DFT results

With HSE06 with spin–orbit coupling, we obtain for hole transport in tetragonal AgBi4F13 [I-4] (remark: The holes are so heavy that they may hop rather than move in bands, which the calculation assumes) a Seebeck coefficient α for a doping density of 1e+18/cm³ at 300 K of 790 μV K⁻¹, a Seebeck coefficient α for a doping density of 1e+19/cm³ at 300 K of 592 μV K⁻¹, a Seebeck coefficient α for a doping density of 1e+20/cm³ at 300 K of 393 μV K⁻¹ and a Seebeck coefficient α for a doping density of 1e+21/cm³ at 300 K of 188 μV K⁻¹.

Calculations on electron carriers in hexagonal Ca3GaN3 [P6_3/m] with HSE06 with spin–orbit coupling yield a Seebeck coefficient α for a doping density of 1e+18/cm³ at 300 K of -326 μV K⁻¹, a Seebeck coefficient α for a doping density of 1e+19/cm³ at 300 K of -146 μV K⁻¹ and a Seebeck coefficient α for a doping density of 1e+20/cm³ at 300 K of -40 μV K⁻¹.

With r²SCAN with spin–orbit coupling, we obtain for electron carriers in monoclinic LiGaCl4 (lithium tetrachlorogallate) [P2_1/c] a Seebeck coefficient α for a doping density of 1e+18/cm³ at 300 K of -450 μV K⁻¹, a Seebeck coefficient α for a doping density of 1e+19/cm³ at 300 K of -256 μV K⁻¹, a Seebeck coefficient α for a doping density of 1e+20/cm³ at 300 K of -96 μV K⁻¹ and a Seebeck coefficient α for a doping density of 1e+21/cm³ at 300 K of -24 μV K⁻¹.

Calculations on hole transport in orthorhombic AsBePSi [I2_12_12_1] with r²SCAN with spin–orbit coupling yield a Seebeck coefficient α for a doping density of 1e+18/cm³ at 300 K of 478 μV K⁻¹, a Seebeck coefficient α for a doping density of 1e+19/cm³ at 300 K of 287 μV K⁻¹, a Seebeck coefficient α for a doping density of 1e+20/cm³ at 300 K of 131 μV K⁻¹ and a Seebeck coefficient α for a doping density of 1e+21/cm³ at 300 K of 44 μV K⁻¹.

With HSE06 with spin–orbit coupling, we obtain for electron carriers in rhombohedral BiO3Zn [R3] a Seebeck coefficient α for a doping density of 1e+18/cm³ at 300 K of -486 μV K⁻¹, a Seebeck coefficient α for a doping density of 1e+19/cm³ at 300 K of -290 μV K⁻¹, a Seebeck coefficient α for a doping density of 1e+20/cm³ at 300 K of -119 μV K⁻¹ and a Seebeck coefficient α for a doping density of 1e+21/cm³ at 300 K of -31 μV K⁻¹.

With HSE06 with spin–orbit coupling, we obtain for holes in Cs2Zn3S4 [Ibam] a Seebeck coefficient α for a doping density of 1e+18/cm³ at 300 K of 604 μV K⁻¹, a Seebeck coefficient α for a doping density of 1e+19/cm³ at 300 K of 407 μV K⁻¹, a Seebeck coefficient α for a doping density of 1e+20/cm³ at 300 K of 223 μV K⁻¹ and a Seebeck coefficient α for a doping density of 1e+21/cm³ at 300 K of 94 μV K⁻¹.

Calculations on hole transport in tetragonal BeCdP4Sn2 [I-4] with HSE06 with spin–orbit coupling yield a Seebeck coefficient α for a doping density of 1e+18/cm³ at 300 K of 452 μV K⁻¹, a Seebeck coefficient α for a doping density of 1e+19/cm³ at 300 K of 266 μV K⁻¹, a Seebeck coefficient α for a doping density of 1e+20/cm³ at 300 K of 119 μV K⁻¹ and a Seebeck coefficient α for a doping density of 1e+21/cm³ at 300 K of 46 μV K⁻¹.

With HSE06 with spin–orbit coupling, we obtain for electron carriers in monoclinic Ba2S2Se2Sn [P2_1/m] a Seebeck coefficient α for a doping density of 1e+18/cm³ at 300 K of -391 μV K⁻¹, a Seebeck coefficient α for a doping density of 1e+19/cm³ at 300 K of -204 μV K⁻¹, a Seebeck coefficient α for a doping density of 1e+20/cm³ at 300 K of -82 μV K⁻¹ and a Seebeck coefficient α for a doping density of 1e+21/cm³ at 300 K of -41 μV K⁻¹.

Calculations on electron carriers in orthorhombic AgBaS3Y [Cmcm] with HSE06 with spin–orbit coupling yield a Seebeck coefficient α for a doping density of 1e+18/cm³ at 300 K of -451 μV K⁻¹, a Seebeck coefficient α for a doping density of 1e+19/cm³ at 300 K of -257 μV K⁻¹, a Seebeck coefficient α for a doping density of 1e+20/cm³ at 300 K of -96 μV K⁻¹ and a Seebeck coefficient α for a doping density of 1e+21/cm³ at 300 K of -25 μV K⁻¹.

Calculations on hole transport in monoclinic C5H4Cl2Cu3N3 [P2_1/m] with HSE06 with spin–orbit coupling (remark: The holes are so heavy that they may hop rather than move in bands, which the calculation assumes) yield a Seebeck coefficient α for a doping density of 1e+18/cm³ at 300 K of 758 μV K⁻¹, a Seebeck coefficient α for a doping density of 1e+19/cm³ at 300 K of 560 μV K⁻¹, a Seebeck coefficient α for a doping density of 1e+20/cm³ at 300 K of 362 μV K⁻¹ and a Seebeck coefficient α for a doping density of 1e+21/cm³ at 300 K of 164 μV K⁻¹.

Calculations on electrons in Cs2Te3 [Cmc21] with r²SCAN with spin–orbit coupling (remark: The undoped crystal's own electrons and holes change the coefficient by 10 μV/K or more up to 10¹⁹ per cm³ at 900 K, and the second set's often at heavier doping and lower temperature too. Those values hang on the gap, and on giving electrons and holes the same relaxation time. r2SCAN usually makes a gap too narrow. HSE06 gives these bands a gap of 1.08 eV) yield a Seebeck coefficient α for a doping density of 1e+18/cm³ at 300 K of -453 μV K⁻¹, a Seebeck coefficient α for a doping density of 1e+19/cm³ at 300 K of -259 μV K⁻¹, a Seebeck coefficient α for a doping density of 1e+20/cm³ at 300 K of -97 μV K⁻¹ and a Seebeck coefficient α for a doping density of 1e+21/cm³ at 300 K of -20 μV K⁻¹.

With HSE06 with spin–orbit coupling, we obtain for electron carriers in double perovskite BiCs2F6Na a Seebeck coefficient α for a doping density of 1e+18/cm³ at 300 K of -581 μV K⁻¹, a Seebeck coefficient α for a doping density of 1e+19/cm³ at 300 K of -384 μV K⁻¹, a Seebeck coefficient α for a doping density of 1e+20/cm³ at 300 K of -196 μV K⁻¹ and a Seebeck coefficient α for a doping density of 1e+21/cm³ at 300 K of -62 μV K⁻¹.